We ran r2SCAN meta-GGA on orthorhombic Cd<sub>3</sub>IBr<sub>5</sub> (Pmn2<sub>1</sub>) and found that its density is 5.01 g/cm³, its energy above competing phases is 24 meV/atom and its cohesive energy is 2.22 eV/atom.
We ran HSE06 hybrid DFT on orthorhombic IrSBr (Pmmn) and found that its calculated least direct gap is 1.14 eV.
We ran r2SCAN meta-GGA on rhombohedral CsTl(IO<sub>3</sub>)<sub>2</sub> (R3m) and found that its static permittivity is 17.7.
When hexagonal Sr<sub>2</sub>IrAl (P-6m2) is calculated with r2SCAN meta-GGA, the density is 4.78 g/cm³, the cohesive energy is 4.05 eV/atom and the states at Fermi level is 0.628 per eV per atom.
We ran r2SCAN meta-GGA on monoclinic CaTaO<sub>3</sub>(OH) (Pc) and found that its energy of formation is -2.83 eV/atom.
When La4Rh3 (I-43d) is calculated with a learned potential, Reuss's bound at 300 K, on a structure that the potential relaxed and DFT didn't, the Reuss bulk modulus at 300 K by a learned potential is 67.1 GPa.
We ran r2SCAN meta-GGA on Ti4Mo3Zn (R-3m) and found that its energy of formation is -0.02 eV/atom.
When costibite CoSbS (Pmn21) is calculated with r2SCAN meta-GGA, the energy of formation is -0.36 eV/atom.